Simulation summary

[PET-OMat-S (machine-learned potential)] HfAuGa (F-43m): lowest zone-centre optic mode frequency (negative when imaginary) = 151.2 cm-1
[DFT (r2SCAN)] Ca2PdNiZn (Imm2): lowest zone-centre optic mode frequency (negative when imaginary) = 103.3 cm-1